1. tetragonal VNiSb (space group P4/nmm, No. 129): r²SCAN plasma frequency 4.71 eV, rms Fermi velocity 5.01 ×10⁵ m/s, resistivity times mean free path 12.2 ×10⁻¹⁶ Ω m², lowest plasma frequency 2.51 eV, highest plasma frequency 5.48 eV, resistivity times mean free path along best axis 9.05 ×10⁻¹⁶ Ω m²
2. tetragonal Sn (space group I4_1/amd, No. 141): r²SCAN electrons per atom (filled shells, Sn 5s) 1.6, band centre from the Fermi level (filled shells, Sn 5s) -6.88 eV, electrons per atom (filled shells, Sn 5p) 2.4, band centre from the Fermi level (filled shells, Sn 5p) -3.23 eV
3. rhombohedral Y3Mg2 (space group R-3c, No. 167): r²SCAN nearest neighbours (Mg–Mg) 2.82 Å, nearest neighbours (Y–Mg) 3.22 Å
4. tetragonal BaCu2SnGe (space group P4/nmm, No. 129): r²SCAN absorption of a small sphere in water (400 to 700 nm) 20 μm²/μm³, absorption of a small sphere in water (700 to 1350 nm) 8.1 μm²/μm³